With HSE06 on r²SCAN geometries, we obtain for a Ga atom (bonded to 5 O at 1.85 to 2.02 Å) in low-density amorphous InGaZnO4 (4.75 g/cm³) (non-defective cell, melt-quench realization 6) (remark: such values missed their lab check; a learned potential made the glass) a quadrupole coupling C_Q of ⁷¹Ga of -10.8 MHz. With HSE06 on r²SCAN geometries, we obtain for a Ga atom (bonded to 4 O; 3.74 Å from the defect) at an O vacancy (charge 0; the missing O was bonded to 3 Ga; nearest metals Ga at 1.5 Å, Ga at 1.7 Å, Ga at 2.2 Å, Ga at 3.3 Å and Ga at 3.5 Å) in amorphous Ga2O3 (remark: such values missed their lab check; a learned potential made the glass) a quadrupole coupling C_Q of ⁷¹Ga of 24.8 MHz. With HSE06 on r²SCAN geometries, we obtain for a Ga atom (bonded to 5 O; 3.76 Å from the defect) at an O vacancy holding one H (charge +1; as H on metal; the missing O was bonded to 2 Ga and 1 Zn; nearest metals Ga at 1.8 Å, Zn at 1.9 Å, Ga at 2.6 Å, Ga at 2.7 Å and Ga at 3.7 Å) in amorphous oxide with a metal composition of In:Ga:Zn = 2:1:1 (remark: such values missed their lab check; a learned potential made the glass) a quadrupole coupling C_Q of ⁷¹Ga of 9.8 MHz. With DFT (r2SCAN), we obtain for a Ga atom (bonded to 4 O; 3.19 Å from the defect) at interstitial H (charge -1; as H on metal; nearest metals Zn at 1.6 Å, Zn at 1.7 Å, Zn at 2.9 Å, Ga at 3.2 Å and In at 3.5 Å) in amorphous oxide with a metal composition of In:Ga:Zn = 1:1:4 (remark: such values missed their lab check; a learned potential made the glass; usually not the lowest form at this charge; includes a lasting rearrangement of the glass) a quadrupole coupling C_Q of ⁷¹Ga of 19.5 MHz and a field-gradient asymmetry η of 0.81. Calculations on a Ga atom (neighbours O at 1.79, 1.87, 1.89 and 2.01 Å; nearest metal Zn at 2.77 Å; 2.5 Å from the defect) at an O vacancy (charge +2; the missing O was bonded to 3 Ga; nearest metals Ga at 2.5 Å, Ga at 2.7 Å, Ga at 3.3 Å, Zn at 3.3 Å and Zn at 3.4 Å) in amorphous oxide with a metal composition of In:Ga:Zn = 1:2:1 with HSE06 on r²SCAN geometries (remark: such values missed their lab check; a learned potential made the glass; includes a lasting rearrangement of the glass; the sign means little, as η is near 1) yield a quadrupole coupling C_Q of ⁷¹Ga of -30.0 MHz and a field-gradient asymmetry η of 0.90. Calculations on a Ga atom (bonded to 4 O at 1.83 to 1.87 Å) in amorphous In-Ga-O with In:Ga = 3:1 (non-defective cell, melt-quench realization 1) with LAK on r²SCAN geometries (remark: such values missed their lab check; a learned potential made the glass) yield a quadrupole coupling C_Q of ⁷¹Ga of 23.5 MHz. Calculations on a Ga atom (bonded to 4 O; 3.39 Å from the defect) at interstitial H (charge -1; as H on metal; nearest metals Zn at 1.6 Å, Ga at 1.8 Å, Ga at 2.7 Å, Ga at 3.4 Å and Ga at 3.4 Å) in amorphous oxide with a metal composition of In:Ga:Zn = 1:4:1 with LAK on r²SCAN geometries (remark: such values missed their lab check; a learned potential made the glass; usually not the lowest form at this charge) yield a quadrupole coupling C_Q of ⁷¹Ga of 11.2 MHz. Calculations on a Ga atom (bonded to 4 O; 3.03 Å from the defect) at an O vacancy holding one H (charge -1; as H on metal; the missing O was bonded to 2 In and 1 Ga; nearest metals Ga at 1.8 Å, In at 1.8 Å, In at 2.0 Å, Ga at 3.2 Å and Ga at 3.2 Å) in amorphous oxide with a metal composition of In:Ga:Zn = 1:3:2 with DFT (r2SCAN) (remark: such values missed their lab check; a learned potential made the glass; it may ionize in a larger cell; metals trap two of the electrons, and in HSE06 such forms are almost never as stable as charge +1) yield a quadrupole coupling C_Q of ⁷¹Ga of 12.6 MHz and a field-gradient asymmetry η of 0.79. Calculations on a Ga atom (neighbours O at 1.81, 1.85 and 1.89 Å; H at 1.61 Å; nearest metal Ga at 3.19 Å; 1.61 Å from the defect) at an O vacancy holding two H (charge +2; as one H on metal and a hydroxyl; the missing O was bonded to 2 In, 1 Ga and 1 Zn; nearest metals Ga at 1.9 Å, Zn at 2.4 Å, In at 2.7 Å, In at 3.0 Å and In at 3.7 Å) in amorphous oxide with a metal composition of In:Ga:Zn = 3:2:1 with LAK on r²SCAN geometries (remark: such values missed their lab check; a learned potential made the glass) yield a quadrupole coupling C_Q of ⁷¹Ga of 20.1 MHz and a field-gradient asymmetry η of 0.52. With LAK on r²SCAN geometries, we obtain for a Ga atom (bonded to 4 O; 3.09 Å from the defect) at interstitial H (charge -1; as H on metal; nearest metals Zn at 1.7 Å, In at 2.0 Å, In at 2.6 Å, Zn at 3.0 Å and Ga at 3.1 Å) in amorphous In-Ga-Zn oxide (In:Ga:Zn = 5:1:6) (remark: such values missed their lab check; a learned potential made the glass; usually not the lowest form at this charge) a quadrupole coupling C_Q of ⁷¹Ga of -15.1 MHz. With DFT (r2SCAN), we obtain for a Ga atom (bonded to 4 O; 3.58 Å from the defect) at interstitial H (charge -1; as a hydroxyl; nearest metals Zn at 2.5 Å, Ga at 2.5 Å, In at 2.6 Å, Zn at 2.6 Å and Zn at 2.9 Å) in amorphous oxide with a metal composition of In:Ga:Zn = 1:3:6 (remark: such values missed their lab check; a learned potential made the glass; metals trap two of the electrons, and in HSE06 such forms are almost never as stable as charge +1; includes a lasting rearrangement of the glass) a quadrupole coupling C_Q of ⁷¹Ga of -11.5 MHz and a field-gradient asymmetry η of 0.73. Calculations on a Ga atom (bonded to 4 O; 3.76 Å from the defect) at interstitial H (charge +1; as a hydroxyl; nearest metals Ga at 2.4 Å, In at 2.7 Å, In at 2.8 Å, Ga at 3.1 Å and Ga at 3.3 Å) in amorphous In-Ga-O with In:Ga = 1:1 with HSE06 on r²SCAN geometries (remark: such values missed their lab check; a learned potential made the glass) yield a quadrupole coupling C_Q of ⁷¹Ga of 8.5 MHz. Calculations on a Ga atom (bonded to 4 O; 3.24 Å from the defect) at interstitial H (charge +1; as a hydroxyl; nearest metals In at 2.6 Å, Zn at 2.6 Å, In at 2.7 Å, In at 2.8 Å and Ga at 3.2 Å) in amorphous oxide with a metal composition of In:Ga:Zn = 4:1:1 with LAK on r²SCAN geometries (remark: such values missed their lab check; a learned potential made the glass) yield a quadrupole coupling C_Q of ⁷¹Ga of -17.8 MHz. With HSE06 on r²SCAN geometries, we obtain for a Ga atom (bonded to 4 O; 3.00 Å from the defect) at an O vacancy holding two H (charge +2; as one H on metal and a hydroxyl; the missing O was bonded to 2 Ga and 2 Zn; nearest metals Ga at 1.8 Å, Zn at 2.6 Å, Zn at 2.9 Å, Ga at 3.0 Å and Zn at 3.1 Å) in amorphous Ga-Zn-O with Ga:Zn = 1:1 (remark: such values missed their lab check; a learned potential made the glass) a quadrupole coupling C_Q of ⁷¹Ga of -26.5 MHz. With r²SCAN with semicore states, we obtain for a Ga atom (bonded to 4 O at 1.82 to 1.88 Å) (the lower in coupling of 2 such) in amorphous oxide with a metal composition of In:Ga:Zn = 5:1:3 (non-defective cell, melt-quench realization 1) (remark: such values missed their lab check; a learned potential made the glass) a quadrupole coupling C_Q of ⁷¹Ga of -14.9 MHz. With LAK on r²SCAN geometries, we obtain for a Ga atom (bonded to 5 O at 1.89 to 2.10 Å) in amorphous In-Ga-O with In:Ga = 1:5 (non-defective cell, melt-quench realization 1) (remark: such values missed their lab check; a learned potential made the glass) a quadrupole coupling C_Q of ⁷¹Ga of 11.3 MHz.